First-principles data

GaAlAsBi (I212121), +2% biaxial strain in the (001) plane, other dimensions held / LDA / E(ε) − E(0): 7.947 meV/atom / avg. in-plane stress (+ = tension): 2.359 GPa
ZrS2, atomically thin sheet, +1% in-plane biaxial strain / HSE06@PBE / E_vac − E_VBM: 7.08 eV
TiSiC2 (P6_3mc), -0.8% uniaxial strain parallel to [0001] / PBEsol / cell volume per atom: 11.6 A^3/atom
PtCuAl3 (P-3m1) / EAM (force field) (remark: doubtful: it relaxed to a cell whose proportions differ from the given one's by over 8%; without LO-TO splitting) / top zone-centre optical mode: 328 cm-1
In4N3As (Amm2), -1% biaxial strain in the (010) plane / PET-OMAD-S (machine-learned potential) / E(ε) − E(0): 1.814 meV/atom / avg. in-plane stress (+ = tension): -1.542 GPa
HfFe6Si6 (P6/mmm) / PET-OMat-S (machine-learned potential) (remark: not the ground state) / cell volume per atom: 12.3 A^3/atom
SrCaZrTiO6 (P-42c) / LDA+U (remark: doubtful: it includes the strain energy of another functional's geometry) / energy relative to the ordered I-4 structure: 13.91 meV/atom
A15 V3Si (Pm-3n) / WC / N(E) within ~0.2 eV of E_F: 1.478 states/eV per atom